non-crystalline InSiOx (In:Si = 91:9) by DFT-r2SCAN (remark: a learned potential made the glass) -> εs 15.7